Simulation summary

Calculations on C$_{10}$H$_8$Br$_2$Cl$_2$P$_2$Pt (space group P$\bar{1}$, triclinic) with r2SCAN+D3(BJ) yield a density of 2.975 g/cm³, a mean distance to the nearest neighbour of 1.369 Å, a lattice constant a of 3.970 Å, a lattice constant b of 8.435 Å, a lattice constant c of 10.34 Å and a mean distance from the P site to its 2 nearest neighbours of 1.706 Å.
With r²SCAN, we obtain for the Sr-Sc-Ag-Ga compound SrScAg$_2$Ga$_2$ (space group P$\bar{3}$m1, trigonal) (uniaxial strain ∥ [0001]: +0.75%) a mean transverse strain of -0.082 %.
With GGA-PBEsol, we obtain for the W-Ir-Co compound WIr$_2$Co (space group Cmcm, orthorhombic) a density of states within about 0.2 eV of the Fermi level of 0.833 states/eV per atom.
Calculations on Cd3Sn2S3Te2 (space group R3m) with HSE (remark: doubtful: it includes the strain energy of another functional's geometry) yield an energy of formation of -0.38 eV/atom.